crystal  symmetry  case  method  remark  result
Si(100)-(2×1), with one H on each dimer atom  -  reaction Si-H* + Ta(OEt)5 → Si-Ta(OEt)4* + EtOH (ligand exchange on a hydrogen-ended surface), 1.18 nm² cell  r2SCAN+rVV10  crowded by its periodic images  zero-point vibrational energy (ZPVE) correction to the barrier from the adsorbed state -0.05 eV; zero-point vibrational energy (ZPVE) correction to the transition state energy with respect to the isolated reactants -0.06 eV
one Ta adatom on strained Pt(111) (εxx = εyy = +1.5%)  -  -  RPBE  not checked against measurements  activation energy for adatom hopping along the easiest direction 0.304 eV
single sulfur atom substituted into the molybdenum lattice 5.2 Å beneath the (111) face  -  -  rev-vdW-DF2  -  perpendicular height of sulfur measured from the outermost atoms of the clean surface -5.37 angstrom; off-site relaxation distance of sulfur 0.30 angstrom; S–Mo nearest-neighbour distance 2.48 angstrom; Bader charge on S -0.93 e; max. host atom displacement 0.08 angstrom
InN (space group P63mc) doped with 2.0×10²¹ cm⁻³ Si (6.25% of the In sublattice)  -  periodic dopants in the neutral charge state, lattice vectors of the r2SCAN-relaxed undoped host, spin-orbit effects omitted  HSE06 on r2SCAN geometries  this method missed its lab check  Burstein–Moss shift ΔEBM (undoped host, rigid bands, same electron concentration) 2.386 eV; m*_opt (undoped host, rigid bands, same electron concentration) 0.522 m_e; bare plasma frequency ωp of the pristine host under rigid-band n-type doping to the same carrier density 2.30 eV
NbN  P-6m2  Ge atom occupying a Nb lattice site (Ge_Nb)  r2SCAN  -  Bader charge on Ge 0.62 e; local magnetic moment on Ge 0 μ_B; trace of the relaxation volume tensor 0.9 Å3; d_min(Ge-N) 2.36 angstrom; d_min(Ge-Nb) 2.88 angstrom
freestanding corundum-type Al2O3 (α phase, R-3c) nanosheet with (01-12) faces and a thickness of 8 cation layers  -  hkl for a 4.8 × 4.8 × 13.0 Å cell, surface substitution of 1 × (2 N for 3 O) per 24 Å² cell per side  r2SCAN+rVV10  not checked against measurements; the k-mesh can miss a band edge  EA (bulk band edge, mean of both faces) 0.27 eV
reaction Co(iPr-amd)2(g) + 12 HCOOH(g) → Co(s) + 4 HCN(g) + 24 CO(g) + 27 H2(g)  -  iPr-amd: N,N'-diisopropylacetamidinate  r2SCAN+rVV10//rev-vdW-DF2  this method missed its lab check, putting depositions too far uphill  ZPE-uncorrected reaction energy (electronic energies only) 44.42 eV; reaction free energy ΔG(T = 200 °C, pi = 1 bar for each gas) 9.48 eV; reaction free energy ΔG(T = 300 °C, pi = 1 bar for each gas) 3.67 eV; reaction free energy ΔG(T = 400 °C, pi = 1 bar for each gas) -2.17 eV
ZnTe  -  H atom occupying a Te lattice site (H_Te), defect charge +1, off-center H resembling an interstitial next to a vacancy, scattering by free carriers excluded, 1e20 defects per cm³  HSE06 (partly with r2SCAN force constants) + T-matrix and Boltzmann transport  the same calculation in r2SCAN missed its lab check on dopants that give free carriers; the defect's scattering is probably a little low  phonon thermal conductivity kph at 300 K for a Casimir length of 20 nm 1.98 W m⁻¹ K⁻¹; phonon thermal conductivity kph at 300 K for a Casimir length of 100 nm 3.30 W m⁻¹ K⁻¹; phonon thermal conductivity kph at 300 K for a Casimir length of 1000 nm 5.28 W m⁻¹ K⁻¹
additional F atom in a-Ir45Ta55  -  in one cell, at the highest saddle of the easiest endless path, with nearby atoms Ta 2.03, Ta 2.12, Ta 2.15, Ta 2.40 Å away, without zero-point energy  PBEsol on rescaled r2SCAN geometries  not checked against measurements; a site's energy may be too low, if the glass itself settled; a most stable site has a host atom moved to another place, and a lower one may have been missed; for H in metallic glasses such barriers are mostly above the measured ones; a learned potential made the glass  diffusion barrier 2.08 eV
amorphous InGaZnO4 (cooled at 3 K/ps)  -  O atom (bonded to 3 In and 1 Ga at 2.03 to 2.21 Å), defect-free, quenched sample 6  HSE06 on r2SCAN geometries  such values missed their lab check; a learned potential made the glass  oxygen-17 quadrupolar coupling C_Q 2.15 MHz
monoclinic ZrO2  P21/c  Ga atom occupying a Zr lattice site complexed with a Cl atom occupying an O lattice site (Ga_Zr–Cl_O), charge +1, spin 1/2, on the O site with 3 Zr at a mean 2.09 Å, about C1 symmetry, nucleus: O with 3 Zr at 2.10 to 2.18 Å and 1 O at 2.26 Å, 2.26 Å from the atom with the most spin  PBEsol on HSE06 geometries  this charge is never the stable one  ¹⁷O isotropic hyperfine coupling constant -33.4 MHz; ¹⁷O dipolar hyperfine coupling T (A∥ = a_iso + 2T) -49.4 MHz; ¹⁷O quadrupolar coupling constant CQ -4.63 MHz; Voronoi atomic spin population ρ 0.319 electrons
gas-phase reaction GaMe2(iPr) → GaMe2 + iPr  -  -  a collision-limit estimate on ωB97M-V//PBE0-D3(BJ)  not checked against measurements  log₁₀ of the upper-bound high-pressure-limit rate coefficient in s⁻¹ at 400 °C -2.1
initially bare rutile SnO2(110), after adsorbing 3.1 HBr per nm²  -  1.29 nm² cell  r2SCAN+rVV10  from a provisional projection; sensitive to the slab's thickness  mean Br-Sn ICOHP for added Br bonded to 1 Sn -4.59 eV; mean bromine–tin bond order (ICOBI) for added bromine bound to 1 Sn 0.69
interstitial C near the interface of SiO2 on 4H-SiC(1-100)  -  2.4 Å into the 4H-SiC from interface 1, bonded to 1 C + 2 Si at charge +2, bonded to 1 C + 3 Si at charge -2  TASK  one site in one model; the defect moves or rebonds away from this site; its depth differs with its charge; the same calculation in HSE06 missed its lab check  effective correlation energy U (negative for negative-U behavior), charge state +1 0.58 eV; effective correlation energy U (negative for negative-U behavior), charge state 0 0.88 eV; effective correlation energy U (negative for negative-U behavior), charge state -1 0.47 eV
substitutional Ru at the Si site 2.6 Å below the Si/Ti-terminated Ti5Si3(0001) surface  -  -  rev-vdW-DF2  this method missed its lab check on pure metals; run without spin, though it may be magnetic  Ru_Si defect formation energy with chemical potentials from solid Ru and solid Si 1.31 eV
C  Fd-3m  La at a substitutional site (La_C), neutral charge state with 1 unpaired electron  PBEsol  rough, as its electronic state depends on the k-points; the force constants are rough; sensitive to a small gap between the defect's levels  on-site IFC of La (softest axis) 29.8 eV/Å²; intermediate principal value of the onsite force-constant tensor Φii of the lanthanum atom 29.8 eV/Å²; on-site force constant of La along the stiffest direction 52.1 eV/Å²
amorphous In-Ga-Zn oxide (In:Ga:Zn = 3:1:1)  -  O atom (bonded to 3 In and 1 Ga; to 2 In and 1 Ga without the defect; 2.31 Å from the defect) at an O vacancy (charge +2; the missing O was bonded to 2 In and 1 Ga; nearest metals Ga at 1.8 Å, In at 2.0 Å, In at 2.5 Å, In at 3.4 Å and Zn at 3.5 Å)  r2SCAN  such values missed their lab check; a learned potential made the glass; includes a lasting rearrangement of the glass  oxygen-17 quadrupolar coupling C_Q 1.90 MHz; quadrupolar asymmetry parameter ηQ 0.38
Mg in place of one Ti atom 3.1 Å below the Si/Ti-terminated TiSi(210) surface  -  axes b < c < a  rev-vdW-DF2  this method missed its lab check on pure metals  Mg_Ti defect formation energy with chemical potentials from solid Mg and solid Ti 2.12 eV; segregation energy E_seg with respect to the same type of site at a depth of 5.1 Å (negative if this site is favoured) -0.18 eV
AlN  -  Ti atom occupying an Al lattice site complexed with a Mg atom occupying an Al lattice site (Ti_Al–Mg_Al), charge +1, spin 1/2, about Cs symmetry, nucleus: Al with 4 N at 1.87 to 1.91 Å, 1.91 Å from the atom with the most spin  DD-PBE0 on HSE06 geometries  -  aluminum-27 nuclear quadrupole coupling eQV_zz/h 5.70 MHz; Voronoi atomic spin population ρ -0.002 electrons
tetragonal SrTiO3(001) with SrO termination, initially bare, after uptake of 0.8 HF/nm²  -  1.21 nm² surface cell  r2SCAN+rVV10  from a provisional projection  ⟨ICOHP⟩ of intact Sr–O back bonds, before modification, surface Sr sites taking up 1 added F -0.64 eV; mean ICOHP of remaining strontium–oxygen back bonds after the modification at surface Sr attached to 1 added F -0.53 eV
gas-phase dissociative ionization e⁻ + Mo(NMe2)4 → Mo(NMe2)3 + NMe2⁺ (rearranged) + 2 e⁻  -  -  r2SCAN-D4//ωB97X-D3(BJ)  not checked against measurements  thermochemical threshold at 0 K 8.72 eV
monoclinic HfO2  -  N atom occupying an O lattice site complexed with a N atom occupying an O lattice site (N_O–N_O), first O site 4-coordinate by Hf, mean 2.20 Å, second O site 4-coordinate by Hf, mean 2.20 Å, spin-only moments 0 μB (charge 0) and 1 μB (charge -1), charge 0 in a higher-lying local minimum  DD-r2SCAN  one charge is never the lowest (negative U); a lower electronic state was found; the host also self-traps holes; such values missed their lab check  vertical transition energy for radiative hole capture, initial charge state -1 0.71 eV; vertical optical ionization energy, hole to the valence band, initial charge state 0 6.35 eV
clean (111) surface of aluminum  -  C atom (in CH3; bonded to 3 H, and to Al of the surface) of the adsorbed product of the step AlMe2(OiPr) → AlMe(OiPr)* + Me*, 0.91 nm⁻² coverage  r2SCAN on r2SCAN+rVV10 geometries  the product may have lower forms  ground-state QTAIM charge of C -0.68 e; final-state Bader charge of C, including the core-hole charge -1.34 e; increase in the adsorbate's Bader electron population with the core hole (an overestimate of the charge transfer) 0.49
interstitial F in amorphous Ga-Zn oxide (Ga:Zn = 5:1)  -  mean over sites, Fermi level at the conduction band minimum, against ½F2  DD-PBE0  a learned potential made the glass; not checked against measurements  defect formation energy E^f[X^q] for q = -1 -4.23 eV